Within RPBE at r2SCAN's lattice, a S–Sc defect pair (S_C–Sc_Si) in 4H-carborundum (4H polytype, charge +1, C3v symmetry) is found to have a mean S–Si distance (defect S to 3 Si neighbours) of 2.170 Å.